Sb(N₃)Cl₄(001) (P2₁/c)
functional: r²SCAN+rVV10
γ_surf: 0.11 J/m²